formula	symmetry	system	functional	quadrupole coupling eQVzz/h of ⁶⁷Zn [MHz]	net spin on the atom (in its Voronoi cell) [electrons]
wurtzite zinc oxide	-	Ag–Li complex (Ag(Zn)–Li(Zn)), charge 0, spin 1, about Cs symmetry, nucleus: Zn with 4 O at 1.95 to 2.01 Å, 3.26 Å from the atom with the most spin	r²SCAN on HSE06 geometries	10.7	0.009
monoclinic IGZO	P2/m, monoclinic	vanadium replacing Ga, Ga and Zn ordered in rows, charge 0, spin 1, about Cs symmetry, nucleus: Zn with 4 O at 1.98 to 2.00 Å, 3.18 Å from the atom with the most spin, mean of 2 alike	DD-PBE0 on HSE06 geometries	-5.49	0.003